Task: estimate the DFT (PBE) result for Na₄Ag₄Se₂TeS (I4mm, tetragonal).
Answer: energy of mixing from Na2Ag2SeTe and Na2Ag2SeS in the P4mm structure 6.629 meV/atom